First-principles data

According to HISS, trigonal Ga2InN2As (space group P3m1) (biaxial ε∥ = +1.2%, (10-10) plane) has a density of states within about 0.2 eV of the Fermi level of 0.053 states/eV per atom, an energy relative to the unstrained cell of 3.673 meV/atom and a mean in-plane stress, positive in tension of 2.842 GPa.
At the DFT-LDA level, V6Mo (space group R-3) (+1.5% biaxial strain in the (0001) plane) shows a density of states within about 0.2 eV of the Fermi level of 1.480 states/eV per atom.
At the HSE level, hexagonal SnAs (space group P6_3/mmc) shows a density of states within about 0.2 eV of the Fermi level of 0.200 states/eV per atom.
According to DFT-LDA, Ta2Zr2Ru (space group I4/mmm) (on the lattice of Ta2Nb2Ru) has a density of states within about 0.2 eV of the Fermi level of 0.921 states/eV per atom.
According to r²SCAN, ScTiPt4Al2 (space group P4/mmm) has a density of states within about 0.2 eV of the Fermi level of 0.511 states/eV per atom.
At the DFT-LDA level, cubic Co4RhNb (space group F-43m) shows a density of states within about 0.2 eV of the Fermi level of 1.734 states/eV per atom, a spin polarisation near the Fermi level of -58.30 % and a largest spin moment on one atom of 1.263 μB.
At the HSE level, tetragonal ZnTiZr (space group P4/mmm) shows a density of states within about 0.2 eV of the Fermi level of 0.698 states/eV per atom, a shear modulus (Hill average) of 56.33 GPa, a Young's modulus (Hill average) of 144.5 GPa, an elastic constant C11 of 178.9 GPa, an elastic constant C12 of 56.79 GPa and an elastic constant C13 of 96.05 GPa.
According to r2SCAN+SOC, Pd7Pb (space group I4/mmm) has a density of states within about 0.2 eV of the Fermi level of 1.167 states/eV per atom.